* YCuMgS3 in Pnma: r2SCAN compression modulus 70 GPa
* Pt₄PrB in P6/mmm: r2SCAN compression modulus 195 GPa
* Sn₄CdS₈ in F-43m: r2SCAN+U compression modulus 47 GPa
* Cu₂₁CoGe₃ in Cmcm: r2SCAN compression modulus 153 GPa
* IrLaC₂ in P4₁: r2SCAN compression modulus 168 GPa
* NdYN2 in Pna21: r2SCAN compression modulus 121 GPa
* WNb₂Li₃O₆ in P-1: r2SCAN compression modulus 167 GPa
* Ga₂Co₃Y in Cmmm: r2SCAN compression modulus 122 GPa
* HfY₂O₅ in Cmcm: r2SCAN compression modulus 153 GPa
* Pt19Ag6Au5B4 in Pm: r2SCAN compression modulus 200 GPa
* Zr₆C₅O in C2/m: r2SCAN compression modulus 227 GPa
* Al₄La₃SrO₁₂ in R-3m: r2SCAN compression modulus 201 GPa
* ZnGaAlTeSe3 in P1: r2SCAN+rVV10 compression modulus 44 GPa
* GaZn₂Ni₂₀B₆ in Fm-3m: r2SCAN compression modulus 233 GPa
* LiCo6Ge6 in P6/mmm: r2SCAN compression modulus 172 GPa
* Cs3NaSe in Pm-3m: r2SCAN+rVV10 compression modulus 8 GPa
* SnIn₂MgAs₄ in I-42m: r2SCAN+rVV10 compression modulus 58 GPa
* TiTe (titanium(II) telluride) in P6₃/mmc: r2SCAN+rVV10 compression modulus 63 GPa
* Au₁₈Ag₁₂Cu₃Pt₂Pd in P-3m1: r2SCAN compression modulus 142 GPa
* Sn₄Hf₅ in P6₃/mcm: r2SCAN compression modulus 119 GPa
* Ti₃Mg₂O₂N₃ in I4/mmm: r2SCAN compression modulus 230 GPa
* CuCrO₄ (cupric chromate) in P-1: r2SCAN+U+rVV10 compression modulus 33 GPa
* BeZnSe₂ in P3m1: r2SCAN compression modulus 71 GPa
* NbRh5 in Cmmm: r2SCAN compression modulus 270 GPa